HSE06 hybrid DFT gives a regular As-As bond with added 2 F near the interface of Al2O3 on As-terminated In0.5Ga0.5As(001) (1.2 Å into the In0.5Ga0.5As from interface 1, the upper As-terminated (001) face of In0.5Ga0.5As against Al2O3) (remark: one site in one model; one charge is only metastable; the passivant doesn't stay bonded at the defect; the defect moves or rebonds away from this site; includes a wider rearrangement of the stack; this method missed its lab check) an E_t − E_v (+2/0), In0.5Ga0.5As of -0.21 eV, an E_t − E_v (+1/0), In0.5Ga0.5As of -0.94 eV, an E_t − E_v (0/-1), In0.5Ga0.5As of 1.00 eV and an E_t − E_v (0/-2), In0.5Ga0.5As of 0.69 eV.